Calculated properties

Task: estimate the HSEsol result for LaScPt2Zn (I-4m2) (-3% biaxial strain in the (001) plane).
Answer: lowest zone-center optical phonon frequency (negative if imaginary) 78.00 cm^-1

Task: estimate the rVV10 result for Ti3S2Se4 (P-3m1, trigonal).
Answer: lowest zone-center optical phonon frequency (negative if imaginary) 25.31 cm^-1

Q: What does PET-OMat-S (machine-learned potential) give for CsGaNH (P3m1, trigonal)?
A: The lowest zone-center optical phonon frequency (negative if imaginary) is 68.73 cm^-1.

Q: What does PET-OMAD-S (machine-learned potential) give for K2HgGeSe4 (I-42m)?
A: The lowest zone-center optical phonon frequency (negative if imaginary) is 36.60 cm^-1.

Task: estimate the optB86b-vdW result for TeSe2 (C2/m, monoclinic) (remark: doubtful: it relaxed to a cell whose proportions differ from the given one's by over 8%).
Answer: lowest zone-center optical phonon frequency (negative if imaginary) -68.09 cm^-1

Task: estimate the DFT (LDA) result for Sc2SnSe (R-3m).
Answer: lowest zone-center optical phonon frequency (negative if imaginary) 117.7 cm^-1

Q: What does DFT-PBEsol give for HfPtPdCu (I-4m2)?
A: The lowest zone-center optical phonon frequency (negative if imaginary) is 126.1 cm^-1, the phonon resistivity ρph perpendicular to c at T = 300 K is 12.84 uOhm cm, the phonon-limited resistivity along the c axis at 300 K is 6.468 uOhm cm, the electron-phonon coupling constant λ is 0.171 and the electron mean free path λ (300 K) is 15.02 nm.

Q: What does DFT (r2SCAN) give for MgBe2ZnS4 (P-42m, tetragonal) (ε_biax = +2% in the (001) plane, all other strains zero)?
A: The lowest zone-center optical phonon frequency (negative if imaginary) is 120.2 cm^-1.

Q: What does PET-OMat-S (machine-learned potential) give for Sc2In2AlN5 (R3m)?
A: The lowest zone-center optical phonon frequency (negative if imaginary) is 79.14 cm^-1.

Q: What does DFT (r2SCAN) give for Si3CSn2 (Imm2, orthorhombic) (+0.75% (100) biaxial strain)?
A: The lowest zone-center optical phonon frequency (negative if imaginary) is 65.53 cm^-1.

Q: What does BEEF-vdW give for Ba3Sc2Cu2O5Te2 (I4/mmm, tetragonal)?
A: The lowest zone-center optical phonon frequency (negative if imaginary) is 18.24 cm^-1.

Task: estimate the Stillinger-Weber (force field) result for CdHg2ZnTe4 (P-4m2, tetragonal) (+2% (110) biaxial strain).
Answer: lowest zone-center optical phonon frequency (negative if imaginary) 35.90 cm^-1